Simulation summary

When LaScSi2O7 in C2 is calculated with GGA-PBE, the cell volume per atom is 13 Å3/atom. When TiZrHf₂O₈ in I-42m (+2% uniaxial strain parallel to [110]) is calculated with PET-OMAD-S (machine-learned potential), the cell volume per atom is 11 Å3/atom. We ran GGA-PBE on Mg₆SiSnGe in Imm2 (biaxial ε∥ = +0.8%, (010) plane) and found that its cell volume per atom is 23 Å3/atom. We ran GGA-PBEsol on Y2Sc3N5 in C2/m (-1.5% biaxial strain in the (001) plane) and found that its cell volume per atom is 12 Å3/atom.